DFT results

| Formula | Space group | System | Theory | Result |
|---|---|---|---|---|
| calcium dicarbide (CaC2) | I4/mmm, #139 | (110) plane strained biaxially by -1.2% | PET-OMAD-S (machine-learned potential) | energy relative to the unstrained cell 2.689 meV/atom; mean in-plane stress, positive in tension -2.455 GPa |
| Ta-Ir-Co compound TaIr2Co | Amm2, #38 | - | r2SCAN | bulk modulus 321 GPa |
| strontium digallide (SrGa2) | P6/mmm, #191 | +1.5% [1-100] uniaxial strain | PBEsol+D3(BJ) | density of states within about 0.2 eV of the Fermi level 0.494 states/eV per atom; mean Fermi velocity 5.065 10⁵ m/s; energy relative to the unstrained cell 2.075 meV/atom; uniaxial stress, positive in tension 1.661 GPa |
| Mg2SSe | Pmc2_1, #26 | - | AM05 | calculated band gap 3.0 eV |